First-principles data

1. wurtzite GaN, complex formed by calcium incorporated on the gallium sublattice and manganese incorporated on the gallium sublattice, net spin 4 μB at charge -1 and 5 μB at charge -2: hybrid DFT (HSE06) (remark: the pair isn't bound at some charges) mass-weighted displacement ΔQ between the charge states (-1/-2) 1.52 amu^½ Å, largest displacement of an atom between the charge states (-1/-2) 0.21 Å
2. corundum (Al₂O₃), silicon incorporated on the aluminum sublattice, net spin 0 μB at charge -1 and 1 μB at charge -2: HISS (remark: it has rearranged away from the named sites) mass-weighted displacement ΔQ between the charge states (-1/-2) 3.63 amu^½ Å, largest displacement of an atom between the charge states (-1/-2) 0.42 Å
3. zircon (ZrSiO₄), silicon monovacancy, net spin 0 μB at charge -2 and 1 μB at charge -3, in a metastable form at charge -3: HISS (remark: one charge is never the lowest (negative U)) mass-weighted displacement ΔQ between the charge states (-2/-3) 2.30 amu^½ Å, largest displacement of an atom between the charge states (-2/-3) 0.15 Å
4. interstitial H near the SiO₂/GaN(11̄00) interface, 0.9 Å into the amorphous SiO2 from interface 2, bonded to 1 O at charge +1, bonded to 1 Si at charge -1: hybrid DFT (HSE06) (remark: one site in one model; its depth differs with its charge; this method missed its lab check; includes rebonding) mass-weighted displacement ΔQ between the charge states (+1/-1) 9.6 amu^½ Å
5. 4H-SiC (P63mc), vacancy of Si next to interstitial F, on the hexagonal site of Si, net spin 1 μB at charge 0 and 2 μB at charge -1: HISS (remark: the spin is unsure; may be a broken-symmetry spin state) mass-weighted displacement ΔQ between the charge states (0/-1) 1.47 amu^½ Å, largest displacement of an atom between the charge states (0/-1) 0.26 Å
6. hexagonal La₂O₃, strontium incorporated on the lanthanum sublattice, net spin 2 μB at charge +1 and 1 μB at charge 0: hybrid DFT (HSE06) (remark: the same atoms are lower as another defect) mass-weighted displacement ΔQ between the charge states (+1/0) 3.88 amu^½ Å, largest displacement of an atom between the charge states (+1/0) 0.18 Å
7. c-BN, boron-on-nitrogen antisite defect, net spin 1 μB at charge -1 and 0 μB at charge -2: hybrid DFT (HSE06) mass-weighted displacement ΔQ between the charge states (-1/-2) 0.59 amu^½ Å, largest displacement of an atom between the charge states (-1/-2) 0.09 Å
8. monoclinic Ga₂O₃, complex formed by zirconium incorporated on the gallium sublattice and a gallium monovacancy, on the Ga site with 4 O neighbours at a mean 1.84 Å and the Ga site with 4 O neighbours at a mean 1.84 Å, net spin 2 μB at charge +2 and 1 μB at charge +1: HISS (remark: the same atoms are lower as another defect; one charge is never the lowest (negative U); the pair isn't bound at some charges) mass-weighted displacement ΔQ between the charge states (+2/+1) 6.86 amu^½ Å, largest displacement of an atom between the charge states (+2/+1) 0.67 Å
9. beta-Si₃N₄, complex formed by carbon incorporated on the nitrogen sublattice and a nitrogen monovacancy, on the N site with 3 Si neighbours at a mean 1.73 Å and the N site with 3 Si neighbours at a mean 1.74 Å, net spin 1 μB at charge -1 and 0 μB at charge -2, in a metastable form at charge -2: DFT (r2SCAN) (remark: the pair isn't bound at some charges) mass-weighted displacement ΔQ between the charge states (-1/-2) 2.42 amu^½ Å, largest displacement of an atom between the charge states (-1/-2) 0.32 Å
10. sphalerite-type CdTe, silver incorporated on the cadmium sublattice, net spin 1 μB at charge 0 and 0 μB at charge -1: hybrid DFT (HSE06) mass-weighted displacement ΔQ between the charge states (0/-1) 2.11 amu^½ Å, largest displacement of an atom between the charge states (0/-1) 0.06 Å
11. rutile (TiO₂), oxygen monovacancy, net spin 0 μB at charge +2 and 1 μB at charge +1: DD-r2SCAN (remark: depends on the cell's size) mass-weighted displacement ΔQ between the charge states (+2/+1) 1.64 amu^½ Å, largest displacement of an atom between the charge states (+2/+1) 0.12 Å
12. monoclinic ZrO₂, arsenic incorporated on the oxygen sublattice, on the O site with 4 Zr neighbours at a mean 2.21 Å, net spin 0 μB at charge +3 and 1 μB at charge +2, in a metastable form at charge +2: hybrid DFT (HSE06) (remark: it has rearranged away from the named sites; one charge is never the lowest (negative U)) mass-weighted displacement ΔQ between the charge states (+3/+2) 1.80 amu^½ Å, largest displacement of an atom between the charge states (+3/+2) 0.13 Å
13. o-HfO₂ (#29), carbon incorporated on the oxygen sublattice, on the O site with 4 Hf neighbours at a mean 2.18 Å, net spin 0 μB at charge +4 and 1 μB at charge +3, in a metastable form at charge +4: HISS (remark: it has rearranged away from the named sites) mass-weighted displacement ΔQ between the charge states (+4/+3) 3.62 amu^½ Å, largest displacement of an atom between the charge states (+4/+3) 0.22 Å
14. low quartz (SiO₂), complex formed by aluminum incorporated on the silicon sublattice and an oxygen monovacancy, net spin 0 μB at charge +1 and 1 μB at charge 0, in a metastable form at charge +1: DFT (r2SCAN) (remark: it has rearranged away from the named sites; one charge is never the lowest (negative U)) mass-weighted displacement ΔQ between the charge states (+1/0) 9.07 amu^½ Å, largest displacement of an atom between the charge states (+1/0) 1.16 Å
15. interstitial Si near the interface of Si4O5N2 on Si(001), 1.2 Å into the Si from interface 1, bonded to 1 N + 1 O + 1 Si at charge +2, bonded to 1 N + 3 Si at charge 0: hybrid DFT (HSE06) (remark: one site in one model; this method missed its lab check; includes rebonding) mass-weighted displacement ΔQ between the charge states (+2/0) 13.1 amu^½ Å
16. zinc-blende GaAs (#216), tin incorporated on the arsenic sublattice, net spin 1 μB at charge 0 and 0 μB at charge -1: HISS mass-weighted displacement ΔQ between the charge states (0/-1) 2.03 amu^½ Å, largest displacement of an atom between the charge states (0/-1) 0.11 Å
17. periclase (MgO), zinc incorporated on the magnesium sublattice, net spin 1 μB at charge +1 and 0 μB at charge 0: DFT (r2SCAN) (remark: one charge would lose its carrier to a band) mass-weighted displacement ΔQ between the charge states (+1/0) 0.56 amu^½ Å, largest displacement of an atom between the charge states (+1/0) 0.06 Å
18. interstitial hydrogen near the interface between amorphous HfO₂ and monolayer MoS₂, 0.3 Å into the monolayer MoS2 from interface 1, bonded to 1 O at charge +1, bonded to 1 Hf at charge -1: HSE06+D3(BJ) (remark: one site in one model; one charge is only metastable; this method missed its lab check; includes rebonding) mass-weighted displacement ΔQ between the charge states (+1/0) 5.3 amu^½ Å
19. an O vacancy near the interface of SiO2 on Si0.75Ge0.25(110) strained to Si, 0.3 Å into the amorphous SiO2 from interface 1, at a site bonded to 2 Si: hybrid DFT (HSE06) (remark: one site in one model; one charge is only metastable; includes a wider rearrangement of the stack; this method missed its lab check; includes rebonding) mass-weighted displacement ΔQ between the charge states (0/-2) 15.8 amu^½ Å
20. cubic Y₂O₃ (#206), germanium incorporated on the yttrium sublattice, on the Y site with 6 O neighbours at a mean 2.28 Å, net spin 0 μB at charge +1 and 1 μB at charge 0: hybrid DFT (HSE06) (remark: one charge is never the lowest (negative U)) mass-weighted displacement ΔQ between the charge states (+1/0) 4.85 amu^½ Å, largest displacement of an atom between the charge states (+1/0) 0.87 Å
21. interstitial H near the Al₂O₃/Al₀.₂₅Ga₀.₇₅N(0001) interface, 4.6 Å into the amorphous Al2O3 from interface 2, the N face, (000-1), of Al0.25Ga0.75N against Al2O3, bonded to 1 O at charge +1, bonded to 1 Al at charge -1: hybrid DFT (HSE06) (remark: one site in one model; its depth differs with its charge; this method missed its lab check; includes rebonding) mass-weighted displacement ΔQ between the charge states (+1/-1) 5.3 amu^½ Å
22. rutile SnO₂, cobalt incorporated on the tin sublattice, net spin 1 μB at charge 0 and 2 μB at charge -1, in a metastable form at charge -1: DD-r2SCAN (remark: a lower electronic state was found) mass-weighted displacement ΔQ between the charge states (0/-1) 1.53 amu^½ Å, largest displacement of an atom between the charge states (0/-1) 0.13 Å
23. wurtzite AlN, arsenic incorporated on the aluminum sublattice, net spin 0 μB at charge 0 and 1 μB at charge -1: DD-r2SCAN (remark: one charge is never the lowest (negative U)) mass-weighted displacement ΔQ between the charge states (0/-1) 3.53 amu^½ Å, largest displacement of an atom between the charge states (0/-1) 0.37 Å
24. cubic GaP, phosphorus monovacancy, net spin 1 μB at charge +2 and 0 μB at charge +1: DD-r2SCAN (remark: one charge is never the lowest (negative U)) mass-weighted displacement ΔQ between the charge states (+2/+1) 7.21 amu^½ Å, largest displacement of an atom between the charge states (+2/+1) 0.57 Å
25. wurtzite ZnO, complex formed by silver incorporated on the zinc sublattice and a zinc monovacancy, net spin 1 μB at charge 0 and 0 μB at charge -1: DD-r2SCAN mass-weighted displacement ΔQ between the charge states (0/-1) 2.50 amu^½ Å, largest displacement of an atom between the charge states (0/-1) 0.14 Å
26. substitutional O on an As site near the Al₂O₃/In₀.₅Ga₀.₅As(001) interface with As-terminated In₀.₅Ga₀.₅As, 7.3 Å into the In0.5Ga0.5As from interface 1, the upper As-terminated (001) face of In0.5Ga0.5As against Al2O3, at a site bonded to 2 Ga + 2 In: hybrid DFT (HSE06) (remark: one site in one model; one charge is only metastable; this method missed its lab check; includes rebonding) mass-weighted displacement ΔQ between the charge states (+1/-1) 14.9 amu^½ Å
27. oxygen vacancy (V_O) in the vicinity of the β-Ga₂O₃(2̄01)/amorphous SiO₂ interface, 5.8 Å into the amorphous SiO2 from interface 2, at a site bonded to 2 Si: hybrid DFT (HSE06) (remark: one site in one model; not converged with the cell's size; this method missed its lab check; includes rebonding) mass-weighted displacement ΔQ between the charge states (+2/0) 36.1 amu^½ Å
28. C (Fd-3m), Cd on C's site, net spin 1 μB at charge -1 and 0 μB at charge -2: DFT (r2SCAN) mass-weighted displacement ΔQ between the charge states (-1/-2) 0.56 amu^½ Å, largest displacement of an atom between the charge states (-1/-2) 0.04 Å
29. InGaZnO₄ (#10), complex formed by fluorine incorporated on the oxygen sublattice and tungsten incorporated on the indium sublattice, with its cations ordered, on the In site with 6 O neighbours at a mean 2.19 Å and the O site with 1 Ga + 3 In neighbours at a mean 2.15 Å, net spin 1 μB at charge +3 and 2 μB at charge +2: hybrid DFT (HSE06) (remark: the pair isn't bound at some charges) mass-weighted displacement ΔQ between the charge states (+3/+2) 4.18 amu^½ Å, largest displacement of an atom between the charge states (+3/+2) 0.38 Å
30. ordered Hf₀.₅Zr₀.₅O₂ (#7), complex formed by aluminum incorporated on the zirconium sublattice and a hydrogen interstitial, net spin 1 μB at charge +1 and 0 μB at charge 0: HISS (remark: the same atoms are lower as another defect) mass-weighted displacement ΔQ between the charge states (+1/0) 3.13 amu^½ Å, largest displacement of an atom between the charge states (+1/0) 0.26 Å
31. tetragonal SrTiO3 (I4/mcm), Rh on Ti's site, net spin 3 μB at charge +2 and 2 μB at charge +1: HISS (remark: depends on the cell's size; may include a distortion of the host itself) mass-weighted displacement ΔQ between the charge states (+2/+1) 1.72 amu^½ Å, largest displacement of an atom between the charge states (+2/+1) 0.09 Å
32. sinoite (Si₂N₂O), boron incorporated on the silicon sublattice, net spin 1 μB at charge 0 and 0 μB at charge -1: HISS mass-weighted displacement ΔQ between the charge states (0/-1) 1.18 amu^½ Å, largest displacement of an atom between the charge states (0/-1) 0.13 Å